Compound, Space group, System, Functional, Remark, Result, experimental value
trichromium silicide, "Fm-3m, No. 225", -, MACE-MPA-0 (machine-learned potential), without LO-TO splitting, ω_max(Γ) 301 cm-1, -
Na2Bi2O2SSe, "P4mm, No. 99", -, DFT-PBEsol, -, electron effective mass 0.24 m_0, -
VIr2Rh, "P4/mmm, No. 123", biaxially strained by -1% in the (110) plane, DFT (LDA), -, calculated band-gap energy 0.0 eV, -
Lu2Zr2O7, "C2/m, No. 12", -, PET-MAD-S 1.6 (machine-learned potential), without LO-TO splitting, ω_max(Γ) 849 cm-1, -
HfNb, "Fd-3m, No. 227", -, MACE-MPA-0 (machine-learned potential), -, mean atomic volume 20 Å^3/atom, -
VFe, Pm-3m, -, BLYP, doubtful, magnetization M 0.4 Bohr magnetons per atom, "saturation moment per atom = 0.49 μB (CuZn type, 0 K, ordered state)"
RbLi2YCl6, R-3, +3.6% shear strain between [0001] and [1-100], DFT-PBEsol, without LO-TO splitting, ω_max(Γ) 323 cm-1, -
wurtzite boron phosphide, "P6_3mc, No. 186", biaxially strained by -3% in the (0001) plane, M06-HF, -, calculated band-gap energy 5.0 eV, unstrained BP (F-43m): band gap = 2.0 eV (298 K)
RbLiSe, "P-6m2, No. 187", -, DFT-HSE06, -, calculated band-gap energy 3.1 eV, -
BeGaAlSe4, "I-4, No. 82", biaxially strained by +1.6% in the (001) plane, DFT-HSE06, -, lattice constant a 5.519 Å; c lattice constant 10.52 Å; ρ_calc 4.370 g/cm³; average nearest-neighbor distance 2.298 Å; smallest first-neighbour distance of aluminum 2.415 Å; maximum distance from Al to its first-shell neighbors 2.415 Å, -
LaSH, P-6m2, -, DFT-PBEsol, -, calculated band-gap energy 1.8 eV, -
CsZnAs, "P4/nmm, No. 129", -, DFT-PBEsol, -, elastic modulus C44 12.59 GPa; Hill-averaged Poisson ratio 0.190; polycrystalline shear wave velocity 1.690 km/s; Debye temperature from elastic constants 184.4 K, -
Sc2Te3, C2/c, at 4 GPa, r2SCAN+rVV10, -, DOS within ~0.2 eV of E_F 0.038 states/eV per atom, -
CaMgScAg3, "I4/mmm, No. 139", -, DFT-r2SCAN, -, formation energy from the elements -0.2 eV atom⁻¹, -
MgIn2Sc3Cu6, "Immm, No. 71", -, PET-OMat-S (machine-learned potential), -, formation energy from the elements -0.3 eV atom⁻¹, -
Sc2CF2 MXene, -, same cell size and shape as In2CF2, HISS+SOC, -, calculated lowest direct bandgap 3.107 eV, -